Calculated properties

crystal & theory & length of the reacting Sn–N bond in the first reactant [angstrom] & first-reactant Mayer bond order for the Sn–N bond that undergoes reaction & net charge on the Sn atom in reactant 1 by Hirshfeld partitioning [e] & bond length r(Si–Si) for the reacting bond of reactant 2 [angstrom] & Mayer bond order for the Si-Si bond of the second reactant that undergoes reaction & Hirshfeld atomic charge of Si at the reaction center in reactant 2 [e] \\
\hline
homogeneous gas-phase reaction of the Sn(N(CH$_{3}$)$_{2}$)4 precursor with Si$_{2}$H$_{6}$ (silylated product Sn(N(CH$_{3}$)$_{2}$)3(SiH$_{3}$), byproduct SiH$_{3}$N(CH$_{3}$)$_{2}$) & ωB97X-D3(BJ) & 2.01 & 0.87 & 0.66 & 2.33 & 0.95 & 0.2 \\